Formula & Theory & E_v(film) - E_v(substrate) [eV] & E_c(film) - E_c(substrate) [eV] \\
\hline
InS(100) [Pnnm]/GaP(110) [F-43m] & r2SCAN+rVV10 with HSE06 band edges & -1.37 & -1.69 \\
Ta2O5(100) [C2/c]/Rb2S(111) [Fm-3m] & r2SCAN+rVV10 with HSE06 band edges & -3.98 & -2.25 \\
OsAs2(010) [Pnnm]/GaAs(110) [F-43m] & r2SCAN+rVV10 with HSE06 band edges & -0.683 & -0.735 \\
R-3m RbLaO2(10-11) on R3m InSe(0001) & r2SCAN+rVV10 with HSE06 band edges & 0.371 & 3.99 \\
Cmcm InVO4(010) on I-42d CuInSe2(101) & r2SCAN+rVV10 with HSE06 band edges & -3.31 & 0.594 \\
Pmn21 Ag3PSe4(010) on Fm-3m SrF2(111) & r2SCAN+rVV10 with HSE06 band edges & 4.08 & -3.66 \\
Fm-3m MgSe(100) on Fm-3m LaN(100) & r2SCAN+rVV10 with HSE06 band edges & 0.501 & 2.40 \\
SiO2(100) [P41212]/HfO2(110) [Fm-3m] & r2SCAN+rVV10 with HSE06 band edges & -0.518 & 1.61 \\
P63/mmc WS2(0001) on P-1 Ca2V2O7(001) & r2SCAN+rVV10 with HSE06 band edges & 2.08 & -0.924 \\
P-3m1 MgBr2(0001) on Fd-3m Si(110), fit 3 & r2SCAN+rVV10 with HSE06 band edges & -2.67 & 1.67 \\
GaSe(0001) [P63/mmc]/Ag2MoO4(111) [Fd-3m] & r2SCAN+rVV10 with HSE06 band edges & -0.104 & -1.81 \\
Ca3SnO(100) [Pm-3m]/Sr4P2O(001) [I4/mmm] & r2SCAN+rVV10 with HSE06 band edges & 2.64 & 0.971 \\